Formula; Case; Functional; Nearest-neighbor S-Te distance (charge state 0) [Å]; Magnitude of the S displacement from its lattice site for defect charge 0 [Å]
trigonal tellurium; S_{Te}; HSE; 2.45; 0.40